First-principles data

CaAgGe (space group P-62m) was studied in DFT (PBE), where its computed band gap equals 0.00 eV.